r²SCAN+rVV10 gives AlMe2Cl adsorbed on hydroxylated α-Al2O3(1-102), with 4.1 terminal OH and 4.1 bridging OH per nm² (coverage 0.82 × 10¹⁴ cm⁻², molecular state) (remark: not checked against measurements) an adsorption energy (against half a free [AlMe2Cl]2 molecule) of -1.70 eV. r²SCAN+rVV10 gives the BH3/NiSi(010) adsorption system, bare substrate, Pnma axes with b < a and b < c (coverage 0.89 × 10¹⁴ cm⁻², molecular state) (remark: not checked against measurements; the thin slab distorts; the surface is metastable, as it has a lower form) an adsorption energy (against half a free B2H6 molecule) of -0.97 eV. RPBE-D3(0) on r²SCAN+rVV10 geometries gives one HF molecule interacting with a free-standing graphene sheet with a naphthalene-shaped ten-atom vacancy whose 8 edge atoms are each bonded to one H atom (remark: r2SCAN+rVV10 missed its lab check on the few such cases measured) an adsorption energy (in its physisorption well, negative if bound) of -0.337 eV. RPBE-D3//r²SCAN+rVV10 predicts that SrO-terminated tetragonal SrTiO3(001), hydroxylated with 3.3 two-Sr-bridging OH and 3.3 lattice OH per nm², with AlCl3 adsorbed (coverage 0.83 × 10¹⁴ cm⁻², molecular state) (remark: not checked against measurements; the real surface's reconstruction is left out; the surface is metastable, as it has a lower form) has an adsorption energy (against half a free Al2Cl6 molecule) of -2.97 eV.